First-principles data

| Crystal | Symmetry | System | Functional | Unit-cell edge length a [Å] | Cell parameter along the c axis [Å] |
|---|---|---|---|---|---|
| Cs2FCl | R-3m | under -1.2% of biaxial strain in the (0001) plane (on the ordered crystal's own axes) | DFT-PBEsol | 4.427 | 22.82 |